1. BaSrHf2O6 in Cmmm: DFT (PBEsol) (remark: doubtful) formation enthalpy -3.50 eV/atom
2. LiGeSi in R3m: TPSS (remark: doubtful: it includes the strain energy of another functional's geometry) formation enthalpy -0.09 eV/atom
3. Pb2CGe in P3m1: DFT (PBEsol) formation enthalpy 1.04 eV/atom
4. LiMgGa2 in P2/m: DFT (PBEsol) formation enthalpy -0.23 eV/atom
5. Li4AuF5 in R-3m: PET-MAD-S 1.6 (machine-learned potential) formation enthalpy -2.64 eV/atom
6. LaCuPS in P4/nmm: MACE-MPA-0 (machine-learned potential) formation enthalpy -1.07 eV/atom
7. Na3YBr6 in Fm-3m: MS2 (remark: doubtful: it includes the strain energy of another functional's geometry) formation enthalpy -1.72 eV/atom
8. Th3Ge2 in P4/mbm: r2SCAN+SOC formation enthalpy -0.76 eV/atom